Crystal & Space group & Theory & Heat of formation [eV per atom] \\
\hline
SnHfSSe$_3$ & P3m1 & PET-OMat-S+D3(BJ) (machine-learned potential) & -0.89 \\